Simulation summary

α-quartz SiO2 (space group P3221), C on O's site next to S on O's site, charge +1, spin 1/2, about C1 symmetry, nucleus: S with 1 C at 1.76 Å and 2 Si at 2.18 to 2.27 Å, part of the defect, 1.76 Å from the atom with the most spin
functional: r²SCAN on HSE06 geometries
remark: the sign means little, as η is near 1
³³S quadrupolar coupling constant C<sub>Q</sub>: 23.2 MHz